Calculated properties

compound; symmetry; case; functional; remark; result; expt.
ZrTiPd₂Cu₂In₂; P4̄m2; -; HSE06; -; computed electronic band gap 0.00 eV; -
Cu₂GaBTe₄; I4̄; +0.5% strain applied along the [100] axis; r2SCAN+D4; -; "strain energy per atom 0.117 meV/atom; axial stress under uniaxial loading (tensile positive) 0.318 GPa"; -
Y₂TeSeF₂; C2/m; biaxial ε_∥ = -0.5%, (010) plane; GLLB-SC; -; computed minimum direct energy gap 2.099 eV; -
Mg₂Hg₂SSe₃; P3m1; -; HSE06; -; computed electronic band gap 1.03 eV; -
K2NaIrH6; Fm-3m; +0.8% biaxial strain in the (110) plane; PET-MAD-S 1.6 (machine-learned potential); -; "strain energy per atom 0.365 meV/atom; average in-plane stress (tensile positive) 0.538 GPa"; -
Ti₃GaB; Pm3̄m; -; HSE12; without LO-TO splitting; highest Γ-point phonon frequency 760 cm^-1; -
Co₄GaAl₃; Pmmm; -; PBEsol; -; ΔE_f -0.55 eV/atom; -
V2Ni; Fmmm; -1% biaxial strain in the (010) plane; r2SCAN; -; "lattice parameter a 3.205 Å; b-axis lattice constant 3.884 Å; cell length c 11.59 Å; crystal density 7.391 g/cm³; mean nearest-neighbor separation 2.467 Å; shortest bond length from V to its first coordination sphere 2.467 Å"; -
TiAuZn; P-3m1; on the lattice of TiRhZn; r2SCAN; -; "mean nearest-neighbor separation 2.554 Å; ⟨d_NN⟩ (Au site, 14-fold coordination) 2.911 Å"; -
HfMg; P4/nmm; using the HfCd cell parameters; r2SCAN+SOC; -; near-Fermi-level density of states (DOS, window half-width ≈ 0.2 eV) 0.556 states/eV per atom; -
W₂NiPt; Pmmm; -; r2SCAN+rVV10; -; ΔE_f -0.04 eV/atom; -
PbCaS₂; R3̄m; -; PBEsol; -; volume 24.2 Å³ per atom; -
BaTeSe₂; P4mm; biaxial ε_∥ = +1%, (001) plane; PBEsol; -; volume 30.8 Å³ per atom; -
ScBrI₂; C2/m; -; HSE06+D3; -; lowest Γ-point phonon frequency excluding acoustic modes (imaginary reported as negative) 25.75 cm^-1; -
iron palladium; I4₁/amd; biaxial ε_∥ = -0.5%, (001) plane; LAK; -; "near-Fermi-level density of states (DOS, window half-width ≈ 0.2 eV) 0.841 states/eV per atom; average electron speed at the Fermi level 3.166 10⁵ m/s; spin polarisation in the vicinity of the Fermi level -73.63 %; largest atomic spin magnetic moment 3.296 μB"; unstrained FePd (CuAu type, P4/mmm): ordered moment 2.9 μB (for Fe, ordered state)
Zn₂Ge₂P₃Sb; C2; -2.4% strain applied along the [010] axis; HSE06; -; "lattice parameter a 12.46 Å; b-axis lattice constant 5.485 Å; cell length c 5.703 Å; crystal density 4.671 g/cm³; mean nearest-neighbor separation 2.380 Å; shortest bond length from Sb to its first coordination sphere 2.583 Å"; -
Zr₆Ti₄MgAg; I4/mmm; -; PET-MAD-S 1.6 (machine-learned potential); doubtful: it relaxed to a cell whose proportions differ from the given one's by over 8%; "elastic stiffness coefficient c44 46.90 GPa; Voigt-Reuss-Hill Poisson ratio ν_VRH 0.370"; -
TaVGe; Imma; -; r2SCAN; -; lowest Γ-point phonon frequency excluding acoustic modes (imaginary reported as negative) 107.3 cm^-1; -
divanadium carbide; R3̄m; using the Mo₂C cell parameters; PBEsol; -; lowest Γ-point phonon frequency excluding acoustic modes (imaginary reported as negative) 226.2 cm^-1; -
SrTiSi₂O₇; Cmcm; -0.75% strain applied along the [001] axis; HSE06; -; "computed minimum direct energy gap 5.895 eV; strain energy per atom 0.581 meV/atom; axial stress under uniaxial loading (tensile positive) -1.977 GPa"; -
CsHgInBr6; P312; on the lattice of CsHgInCl6; HSE12; -; computed electronic band gap 4.03 eV; -
Pb₂SnSeS₂; C2/c; -; MACE-MPA-0 (machine-learned potential); without LO-TO splitting; highest Γ-point phonon frequency 202 cm^-1; -
MnPtH₆; R3̄; -; TASK; -; net magnetic moment μ 0.00 μB/atom; -
PdAuCu; I4mm; -; LAK; doubtful: it relaxed to a cell whose proportions differ from the given one's by over 8%; ΔE_f -0.13 eV/atom; -